Simulation summary

Within r²SCAN+rVV10, (Sr, Zr) co-substituted perovskite CaTiO3 (6 Sr on Ca sites and 6 Zr on Ti sites per 8 formula units) (SQS, no configurational averaging, zero stress, space group: P1, pseudocubic axes: a ≤ b ≤ c) (remark: not checked against measurements; the perovskite cell's tilts and polarity may come from its cation order) is found to have a largest deviation of a cell angle from 90° of 0.2 degrees.